First-principles data

| Crystal | Space group | Functional | Result |
|---|---|---|---|
| ScGa2Ge | P4/mmm | r²SCAN | energy of formation -0.43 eV/atom |
| IrPtGa3 | P-4c2 | r2SCAN, with independent particles | film's extinction coefficient k at 365 nm 2.52; film's refractive index n at 365 nm 3.47 |